- As2Ga4PSb (Pmm2): PBEsol (remark: without LO-TO splitting) top optical phonon 348 cm⁻¹